First-principles data

Q: What does AM05 give for antimony (Sb) (space group P63/mmc, no. 194)?
A: The density of states within about 0.2 eV of the Fermi energy is 0.661 states/eV per atom and the mean carrier speed at the Fermi energy is 11.30 10⁵ m/s.

Q: What does MS2 give for HBr (space group Fm-3m)?
A: The density of states within about 0.2 eV of the Fermi energy is 0.415 states/eV per atom and the mean carrier speed at the Fermi energy is 3.770 10⁵ m/s.

Task: estimate the r2SCAN+rVV10 result for AgRh7 (space group Fm-3m, no. 225) (+2.4% biaxial strain in the (001) plane, other dimensions held).
Answer: density of states within about 0.2 eV of the Fermi energy 1.543 states/eV per atom, strain energy 26.80 meV per atom and half-trace of the in-plane stress tensor (compression negative) 12.07 GPa

Q: What does r2SCAN+D3(BJ) give for C5H6N2O4 (space group P-1, no. 2) (+3% biaxial strain in the (010) plane)?
A: The strain energy is 0.861 meV per atom and the half-trace of the in-plane stress tensor (compression negative) is 0.505 GPa.

Task: estimate the r2SCAN+D3(BJ)-ATM result for Mg2Sc6O (space group Fm-3m) (-2.4% biaxial strain in the (001) plane).
Answer: atomic volume 20.1 Å³/atom

Task: estimate the TASK result for Ga7P4As3 (space group R3m, no. 160).
Answer: electron effective mass m* 0.22 m_0

Q: What does MS1 give for Pb3S2Br2 (space group C2/m)?
A: The formation enthalpy is -0.69 eV per atom.

Q: What does PBEsol give for Pt4Co2Fe3Mn (space group Pmm2, no. 25) (on the lattice of MnFe3Co2Ni4) (remark: doubtful: the cells may be in different spin or electronic states, so their differences needn't come from the stated change)?
A: The density of states within about 0.2 eV of the Fermi energy is 1.138 states/eV per atom, the spin polarization near the Fermi level is 8.51 % and the largest local spin magnetic moment μ_spin is 1.962 μB.

Q: What does r2SCAN give for Al2PdFe2B2 (space group Cmmm, no. 65) (-2.4% biaxial strain in the (001) plane)?
A: The magnetic moment is 0.41 μB/atom.

Q: What does PBEsol give for inverse Heusler Mn2CoGe (space group F-43m) (+2.4% uniaxial strain along [110]) (remark: doubtful)?
A: The density ρ is 8.817 g/cc, the mean nearest-neighbour (NN) spacing is 2.433 Å, the d_min(Mn–first shell) is 2.431 Å, the distance from Mn to its farthest first-shell neighbor is 2.476 Å and the mean transverse normal strain is -0.697 %.

Q: What does SevenNet-0 (machine-learned potential) give for Al4IrRh3 (space group P4/mmm, no. 123)?
A: The wavenumber of the lowest-lying optical phonon at the Brillouin zone centre (negative if imaginary) is 60.60 cm^-1.

Task: estimate the PBEsol result for delafossite copper gallium oxide (remark: doubtful).
Answer: hole effective mass (harmonic mean over directions) 1.569 m_0